First-principles data

SrY2Sn9 in P4/mmm | rev-vdW-DF2 | density of electronic states g(E) within roughly 0.4 eV on either side of the Fermi level: 0.488 states/eV per atom
GaFe3 in Pm-3n | r2SCAN meta-GGA | density of electronic states g(E) within roughly 0.4 eV on either side of the Fermi level: 0.572 states/eV per atom | DOS spin polarization near E_F: -33.26 % | maximum site-projected spin moment: 2.737 μB [lab value: GaFe3 (Fm-3m): ordered moment = 1.5 μB (for Fe, 298 K, site A)]